DFT results

Q: What does HSE give for Sn at the Pb position (Sn_Pb) in Pb2GeBr6 [P-31m] (sublattice concentration 1/6) (remark: doubtful: it includes the strain energy of another functional's geometry)?
A: The substitution energy is 0.6 eV.